First-principles data

We ran r2SCAN+rVV10 on CaGeTe₂ (Pm) (remark: without LO-TO splitting) and found that its ω_max(Γ) is 192 cm^-1.

We ran r2SCAN+rVV10 on Ba2SrB2S6 (C2/m) and found that its barium phonon band centre is 75 cm^-1, its strontium phonon band centre is 123 cm^-1, its boron phonon band centre is 625 cm^-1 and its sulfur phonon band centre is 227 cm^-1.

When orthorhombic La2CoO4 (Cmce) is calculated with r2SCAN+U (remark: has imaginary modes), the minimum phonon frequency (negative if imaginary) is -35 cm^-1 and the frequency of the highest phonon mode is 686 cm^-1.

When GaSnAsO₆ (P-31c) (calculated at 300 K) is calculated with DFT-r2SCAN, the wavenumber below which vibrational modes carry 50% of the heat current is 86 cm^-1 and the wavenumber below which vibrational modes carry 90% of the heat current is 211 cm^-1.

We ran r2SCAN+U on Ca3NiTiO6 (R-3c) (at 300 K) and found that its wavenumber below which vibrational modes carry 50% of the heat current is 70 cm^-1 and its wavenumber below which vibrational modes carry 90% of the heat current is 233 cm^-1.

When fluor-topaz (Al₂SiO₄F₂) (calculated at 600 K) is calculated with DFT-r2SCAN, the phonon thermal conductivity is 11 W m-1 K-1, the monoisotopic lattice thermal conductivity is 11 W m-1 K-1, the lattice contribution to the thermal conductivity with 100 nm grains is 8.0 W m-1 K-1, the phonon thermal diffusivity Dph is 2.9 mm²/s, the volumetric specific heat at constant volume is 3.79 MJ/(m³ K) and the Cv-weighted anharmonic phonon linewidth as % of frequency is 1.6.

We ran r2SCAN+SOC on Ge₄Se₃S (P-1) (remark: The undoped crystal's own electrons and holes change the coefficient by 10 μV/K or more up to 10¹⁸ per cm³ at 900 K, and the second set's often at heavier doping and lower temperature too. Those values hang on the gap, and on giving electrons and holes the same relaxation time. r2SCAN usually makes a gap too narrow. HSE06 gives these bands a gap of 1.43 eV) and found that its intrinsic electrical conductivity in the most conductive direction divided by the relaxation time at 600 K is 0.00037 ×10¹⁸ per Ω m s, its intrinsic electrical conductivity in the most conductive direction divided by the relaxation time at 900 K is 0.025 ×10¹⁸ per Ω m s, its second-largest eigenvalue of the σ/τ tensor at zero doping and 600 K is 0.00012 ×10¹⁸ per Ω m s, its second-largest eigenvalue of the σ/τ tensor at zero doping and 900 K is 0.010 ×10¹⁸ per Ω m s, its undoped electrical conductivity normalised by relaxation time τ (third principal axis, 600 K) is 8.8e-05 ×10¹⁸ per Ω m s and its undoped electrical conductivity normalised by relaxation time τ (third principal axis, 900 K) is 0.0081 ×10¹⁸ per Ω m s.

We ran DFT-r2SCAN on Nd2SiO4Se (Pbcm) (at 300 K) and found that its wavenumber below which vibrational modes carry 50% of the heat current is 53 cm^-1 and its wavenumber below which vibrational modes carry 90% of the heat current is 250 cm^-1.

When holes in the valence band of Al₂CS (P-4m2) is calculated with r2SCAN+SOC (remark: The undoped crystal's own electrons and holes change the coefficient by 10 μV/K or more up to 10¹⁸ per cm³ at 900 K, and the second set's often at heavier doping and lower temperature too. Those values hang on the gap, and on giving electrons and holes the same relaxation time. r2SCAN usually makes a gap too narrow. HSE06 gives these bands a gap of 1.18 eV), the maximum PF/τ at room temperature is 26 ×10¹⁰ W/(m K² s), the maximum PF/τ at 600 K is 86 ×10¹⁰ W/(m K² s) and the maximum PF/τ at 900 K is 140 ×10¹⁰ W/(m K² s).

We ran r2SCAN+U on pyrochlore Hg₂Ni₂OF₆ (calculated at 300 K) and found that its phonon thermal conductivity is 3.4 W m-1 K-1, its monoisotopic lattice thermal conductivity is 3.4 W m-1 K-1, its lattice contribution to the thermal conductivity with 100 nm grains is 2.5 W m-1 K-1, its phonon thermal diffusivity Dph is 1.2 mm²/s, its volumetric specific heat at constant volume is 2.83 MJ/(m³ K) and its Cv-weighted anharmonic phonon linewidth as % of frequency is 3.2.

We ran DFT-r2SCAN on BeSnP₂ (I-42d) and found that its energy above the convex hull is 5 meV atom⁻¹, its crystal binding energy relative to isolated atoms is 3.75 eV atom⁻¹, its density ρ is 3.96 g/cm3 and its formation energy E_f calculated with spin–orbit coupling (SOC) is -0.294 eV atom⁻¹.

We ran DFT-r2SCAN on InAlF6 (R-3) (at 300 K) and found that its third-order anharmonic force in classically sampled thermal configurations as a percent of the harmonic force is 17, its four-phonon percentage of the total scattering rate of heat-carrying phonons is 11 and its percent of lattice heat conduction due to interband phonon tunneling is 5.